Computed values

CH₃OH adsorbed on the MeCp-precovered Rh(211) surface (1.7 MeCp/nm²), in-plane cell area 1.78 nm² | rev-vdW-DF2 (remark: the layer has a lower arrangement that the search missed) | shortest bond from adsorbate O to surface Rh: 2.31 Å | C-H bond length within the adsorbate: 1.10 Å | C-O bond length within the adsorbate: 1.44 Å | O-H bond length within the adsorbate: 1.00 Å